compound; symmetry; theory; result
Li2Al2Si3O10·2H2O; Fdd2; r²SCAN; "mean atoms-in-molecules (AIM) basin volume for Li 3.6 Å3; mean atoms-in-molecules (AIM) basin volume for Al 3.5 Å3; mean atoms-in-molecules (AIM) basin volume for H 2.4 Å3; mean atoms-in-molecules (AIM) basin volume for Si 2.7 Å3; mean atoms-in-molecules (AIM) basin volume for O 18.4 Å3"
Ag1 K1 O8 Re2; C2/m, no. 12; r²SCAN; "mean atoms-in-molecules (AIM) basin volume for K 20.7 Å3; mean atoms-in-molecules (AIM) basin volume for Ag 18.8 Å3; mean atoms-in-molecules (AIM) basin volume for Re 11.6 Å3; mean atoms-in-molecules (AIM) basin volume for O 16.8 Å3"
C1 Ga1 Zr2; R3m, no. 160; r²SCAN; "mean atoms-in-molecules (AIM) basin volume for Zr 14.4 Å3; mean atoms-in-molecules (AIM) basin volume for Ga 25.1 Å3; mean atoms-in-molecules (AIM) basin volume for C 14.4 Å3"
Mo10 P1 Si5; I422, no. 97; r²SCAN; "mean atoms-in-molecules (AIM) basin volume for Mo 14.3 Å3; mean atoms-in-molecules (AIM) basin volume for Si 13.7 Å3; mean atoms-in-molecules (AIM) basin volume for P 14.6 Å3"
Al1 Cr1 V1; I4mm, no. 107; r²SCAN; "mean atoms-in-molecules (AIM) basin volume for V 13.0 Å3; mean atoms-in-molecules (AIM) basin volume for Cr 15.5 Å3; mean atoms-in-molecules (AIM) basin volume for Al 13.5 Å3"
As4 Ga1 Si1 Zn2; I-42m, no. 121; r²SCAN; "mean atoms-in-molecules (AIM) basin volume for Zn 15.9 Å3; mean atoms-in-molecules (AIM) basin volume for Ga 16.6 Å3; mean atoms-in-molecules (AIM) basin volume for Si 13.8 Å3; mean atoms-in-molecules (AIM) basin volume for As 28.3 Å3"
Cs1 Eu2 Rb1 Sb2; P4mm, no. 99; r2SCAN+rVV10; "mean atoms-in-molecules (AIM) basin volume for Cs 45.1 Å3; mean atoms-in-molecules (AIM) basin volume for Rb 35.5 Å3; mean atoms-in-molecules (AIM) basin volume for Eu 25.9 Å3; mean atoms-in-molecules (AIM) basin volume for Sb 64.8 Å3"
La3AlVSe7; P63; r2SCAN+rVV10; "mean atoms-in-molecules (AIM) basin volume for La 21.6 Å3; mean atoms-in-molecules (AIM) basin volume for Al 5.8 Å3; mean atoms-in-molecules (AIM) basin volume for V 11.8 Å3; mean atoms-in-molecules (AIM) basin volume for Se 31.9 Å3"
Ga1 Mg3 Y3 Zn2; P-62m, no. 189; r²SCAN; "mean atoms-in-molecules (AIM) basin volume for Y 18.9 Å3; mean atoms-in-molecules (AIM) basin volume for Mg 8.9 Å3; mean atoms-in-molecules (AIM) basin volume for Zn 38.2 Å3; mean atoms-in-molecules (AIM) basin volume for Ga 44.6 Å3"
La2Co2O3Se2; I4/mmm; r²SCAN; "mean atoms-in-molecules (AIM) basin volume for La 19.2 Å3; mean atoms-in-molecules (AIM) basin volume for Co 10.6 Å3; mean atoms-in-molecules (AIM) basin volume for O 12.8 Å3; mean atoms-in-molecules (AIM) basin volume for Se 27.5 Å3"
In1 S21 Si3 Y9; R3, no. 146; r²SCAN; "mean atoms-in-molecules (AIM) basin volume for Y 14.6 Å3; mean atoms-in-molecules (AIM) basin volume for In 14.0 Å3; mean atoms-in-molecules (AIM) basin volume for Si 5.3 Å3; mean atoms-in-molecules (AIM) basin volume for S 26.7 Å3"
At1 Br7 Cs2; I4/mmm, no. 139; r2SCAN+rVV10; "mean atoms-in-molecules (AIM) basin volume for Cs 46.5 Å3; mean atoms-in-molecules (AIM) basin volume for At 28.2 Å3; mean atoms-in-molecules (AIM) basin volume for Br 40.8 Å3"